{"compound": "orthorhombic Mo2O5Cl2", "space_group": "No. 36", "method": "r²SCAN with independent particles and HSE06's gap, at long wavelengths", "long-wavelength birefringence in the independent-particle approximation": 0.322, "static refractive index in the independent-particle approximation": 2.20}
{"compound": "NaCuAl2Te4", "space_group": "I-4", "method": "r²SCAN+rVV10", "crystal density [g/cm3]": 4.48, "energy above the convex hull of competing phases [meV atom⁻¹]": 61, "cohesive energy of the solid [eV atom⁻¹]": 3.39}
{"compound": "anatase TiO2", "method": "optB86b-vdW", "ΔHf [eV atom⁻¹]": -3.23, "observed": "formation enthalpy -938.92 kJ/mol (anatase, 298 K)"}
{"compound": "LiCuAs", "space_group": "F-43m", "method": "DFT-PBEsol", "V/N [A^3/atom]": 14.8}
{"compound": "orthorhombic CH2B3N3", "space_group": "No. 25", "method": "DFT-r2SCAN", "high-frequency dielectric constant ε∞ (r2SCAN)": 3.55}
{"compound": "cubic LaCo13", "space_group": "No. 226", "method": "a learned potential, quasi-harmonic to first order, on a structure that the potential relaxed and DFT didn't", "MLIP-predicted CLTE at room temperature, averaged over the three axes [×10⁻⁶ K⁻¹]": 11.0, "mean αL (ML potential, 300–1000 K) [×10⁻⁶ K⁻¹]": 11.6, "average Grüneisen parameter at room temperature from a machine-learning potential": 1.68, "MLIP-predicted isochoric thermal pressure coefficient at room temperature [MPa/K]": 5.10, "lattice thermal expansion coefficient (1/a)(da/dT) at room temperature with an ML potential [×10⁻⁶ K⁻¹]": 11.0, "coefficient of thermal expansion in the b direction at room temperature calculated with a machine learning interatomic potential [×10⁻⁶ K⁻¹]": 11.0}
{"compound": "rhombohedral AsTeI", "space_group": "No. 160", "method": "HSE06+D3", "magnetic moment per atom [Bohr magnetons per atom]": 0.00}
{"compound": "Heusler Co2MnSn", "method": "phonons alone in PBEsol, with the spins held in order, at 300 K", "intrinsic (phonon-limited) resistivity ρ at room temperature [micro-ohm cm]": 8.07}
{"compound": "cubic MoSI", "space_group": "No. 216", "system": "temperature: 300", "method": "Boltzmann equation in PET-MAD, on a structure that the potential relaxed and DFT didn't", "direction-averaged lattice thermal conductivity at room temperature from the phonon BTE with a machine-learning interatomic potential [W/mK]": 3.49, "lattice thermal conductivity along the most conductive direction at room temperature from the Boltzmann transport equation with a machine-learned potential [W/mK]": 3.49, "lowest directional lattice thermal conductivity at room temperature from the Boltzmann transport equation with a machine-learning interatomic potential [W/mK]": 3.49, "κL anisotropy (max/min) at room temperature from the phonon BTE with an ML potential": 1.00, "isotropic average of κl at room temperature in the absence of isotopic disorder (MLFF-based Boltzmann transport calculation) [W/mK]": 3.52, "average phonon linewidth-to-frequency ratio at room temperature from the Boltzmann transport equation with a machine-learned interatomic potential [%]": 1.32}
{"compound": "tetragonal SrCaVMoO6", "space_group": "No. 77", "method": "DFT-r2SCAN", "V/N [A^3/atom]": 11.7}
{"compound": "triclinic Hg2In4Bi", "space_group": "No. 2", "method": "DFT-r2SCAN", "V/N [A^3/atom]": 27.3}
{"compound": "hexagonal In", "space_group": "No. 194", "method": "DFT-r2SCAN", "magnetic moment per atom [Bohr magnetons per atom]": 0.00}
{"compound": "tetragonal Ta5Sb4", "space_group": "No. 87", "method": "DFT-r2SCAN", "bulk modulus B0 [GPa]": 111}
{"compound": "orthorhombic NiPdO2", "space_group": "No. 47", "method": "r²SCAN+U", "crystal density [g/cm3]": 7.36, "energy above the convex hull of competing phases [meV atom⁻¹]": 180, "DOS at the Fermi level [per eV per atom]": 0.23}
{"compound": "tetragonal CrNiAl2", "space_group": "No. 123", "method": "DFT-r2SCAN", "crystal density [g/cm3]": 5.18, "energy above the convex hull of competing phases [meV atom⁻¹]": 40, "cohesive energy of the solid [eV atom⁻¹]": 4.25, "DOS at the Fermi level [per eV per atom]": 0.38}
{"compound": "tetragonal NiSc4N4", "space_group": "No. 139", "method": "DFT-r2SCAN", "bulk modulus B0 [GPa]": 200}